Task: estimate the r²SCAN+rVV10 result for V2S3Te (space group P3m1).
Answer: density of states N(E) averaged over approximately EF ± 0.2 eV 0.328 states/eV per atom, spin polarisation in the vicinity of the Fermi level -73.33 % and maximum site-projected spin moment 0.980 μ_B

Q: What does r²SCAN give for Fe3RhN (space group Pm-3m) (-1.6% biaxial strain in the (111) plane)?
A: The density of states N(E) averaged over approximately EF ± 0.2 eV is 0.521 states/eV per atom, the spin polarisation in the vicinity of the Fermi level is -73.41 % and the maximum site-projected spin moment is 2.927 μ_B.

Task: estimate the GGA-PBE result for Sn3SiGe4 (space group Amm2) (+1.6% uniaxial strain along [001]).
Answer: density of states N(E) averaged over approximately EF ± 0.2 eV 0.096 states/eV per atom, ΔE vs. the undeformed cell 1.337 meV/atom and uniaxial stress (tension positive) 0.971 GPa

In experiments on W (Im-3m), the shear modulus is 150 GPa (soft), the Young's modulus is 411 GPa (bcc), the C11 is 522.39 GPa (cubic, single crystal, 297 K) and the C12 is 199 GPa (single crystal, 298 K).
Q: What does WC give for W (space group Im-3m)?
A: The density of states N(E) averaged over approximately EF ± 0.2 eV is 0.458 states/eV per atom, the mean carrier speed at the Fermi energy is 8.166 10⁵ m/s, the Hill-averaged shear modulus GH is 154.2 GPa, the Hill Young's modulus EH is 399.4 GPa, the elastic stiffness c11 is 541.8 GPa and the elastic stiffness c12 is 215.5 GPa.

Task: estimate the SCAN result for Si4Ge3 (space group C2/m).
Answer: density of states N(E) averaged over approximately EF ± 0.2 eV 0.326 states/eV per atom

Q: What does SCAN give for CoSi2 (space group P-3m1)?
A: The density of states N(E) averaged over approximately EF ± 0.2 eV is 0.524 states/eV per atom.

Task: estimate the r²SCAN+rVV10 result for Cu3Au-type CdPt3.
Answer: density of states N(E) averaged over approximately EF ± 0.2 eV 0.882 states/eV per atom, mean carrier speed at the Fermi energy 4.516 10⁵ m/s, Hill-averaged shear modulus GH 60.84 GPa, Hill Young's modulus EH 167.2 GPa, elastic stiffness c11 273.1 GPa and elastic stiffness c12 195.0 GPa

Q: What does GGA-PBE give for AgAuCu3Al5 (space group Cm) (-1% biaxial strain in the (100) plane)?
A: The density of states N(E) averaged over approximately EF ± 0.2 eV is 0.224 states/eV per atom, the ΔE vs. the undeformed cell is 1.923 meV/atom and the average of the two in-plane principal stresses (tension taken as positive) is -1.945 GPa.

Q: What does rev-vdW-DF2 give for CsSb (space group P63/mmc)?
A: The density of states N(E) averaged over approximately EF ± 0.2 eV is 4.573 states/eV per atom and the mean carrier speed at the Fermi energy is 0.846 10⁵ m/s.

Task: estimate the WC result for cubic perovskite BaPbO3 (remark: doubtful).
Answer: density of states N(E) averaged over approximately EF ± 0.2 eV 0.117 states/eV per atom

Task: estimate the GGA-PBEsol result for rutile VO2.
Answer: density of states N(E) averaged over approximately EF ± 0.2 eV 0.515 states/eV per atom, spin polarisation in the vicinity of the Fermi level 92.45 % and maximum site-projected spin moment 1.015 μ_B

Task: estimate the GGA-PBEsol result for PtAgCuAl (space group Pmmm).
Answer: density of states N(E) averaged over approximately EF ± 0.2 eV 0.376 states/eV per atom, mean carrier speed at the Fermi energy 7.019 10⁵ m/s, Hill-averaged shear modulus GH 50.53 GPa, Hill Young's modulus EH 138.0 GPa, Poisson's ratio (Voigt–Reuss–Hill average) 0.365 and aggregate compressional wave velocity VP 4.545 km/s

Task: estimate the LDA result for Mn3Co3Sn2 (space group Amm2) (-3% (001) biaxial strain).
Answer: density of states N(E) averaged over approximately EF ± 0.2 eV 1.387 states/eV per atom, spin polarisation in the vicinity of the Fermi level -23.70 % and maximum site-projected spin moment 1.978 μ_B

Q: What does r²SCAN+D3(BJ) give for Pb2CGe (space group P3m1) (remark: doubtful)?
A: The density of states N(E) averaged over approximately EF ± 0.2 eV is 0.270 states/eV per atom and the mean carrier speed at the Fermi energy is 3.978 10⁵ m/s.

Q: What does rev-vdW-DF2 give for WSnSe4 (space group P-6m2) (+2.4% biaxial strain in the (0001) plane, other dimensions held)?
A: The density of states N(E) averaged over approximately EF ± 0.2 eV is 0.291 states/eV per atom and the average of the two in-plane principal stresses (tension taken as positive) is 3.193 GPa.

Q: What does r²SCAN give for RuNiBi2 (space group P-3m1) (+1.6% (0001) biaxial strain)?
A: The density of states N(E) averaged over approximately EF ± 0.2 eV is 0.698 states/eV per atom.

Task: estimate the GGA-PBEsol result for Ag5F3Cl2 (space group R-3m) (at 3 GPa).
Answer: density of states N(E) averaged over approximately EF ± 0.2 eV 0.186 states/eV per atom

Task: estimate the GGA-PBE result for ZrTi2Si2Ge (space group Cmmm) (uniaxially strained by +1.5% along [100]).
Answer: density of states N(E) averaged over approximately EF ± 0.2 eV 0.566 states/eV per atom, ΔE vs. the undeformed cell 1.431 meV/atom and uniaxial stress (tension positive) 2.054 GPa

Task: estimate the RPBE result for C15 SrPd2 (space group Fd-3m) (on the lattice of SrRh2).
Answer: density of states N(E) averaged over approximately EF ± 0.2 eV 0.390 states/eV per atom

Q: What does GGA-PBEsol give for Si2GeSn (space group P3m1) (+2.4% (11-20) biaxial strain)?
A: The density of states N(E) averaged over approximately EF ± 0.2 eV is 0.223 states/eV per atom, the ΔE vs. the undeformed cell is 9.727 meV/atom and the average of the two in-plane principal stresses (tension taken as positive) is 2.850 GPa.

Q: What does TPSS give for TaW2N3 (space group R32)?
A: The density of states N(E) averaged over approximately EF ± 0.2 eV is 0.461 states/eV per atom.

Q: What does revPBE+SOC give for B2 RuTi (space group Pm-3m)?
A: The density of states N(E) averaged over approximately EF ± 0.2 eV is 0.251 states/eV per atom and the mean carrier speed at the Fermi energy is 7.300 10⁵ m/s.

Task: estimate the GGA-PBEsol result for TaW2MoC4 (space group Amm2) (lattice parameters set to TaW2MoN4 values).
Answer: density of states N(E) averaged over approximately EF ± 0.2 eV 0.345 states/eV per atom

Task: estimate the revTPSS result for HfAlC2 (space group P4/mmm).
Answer: density of states N(E) averaged over approximately EF ± 0.2 eV 0.584 states/eV per atom and mean carrier speed at the Fermi energy 4.416 10⁵ m/s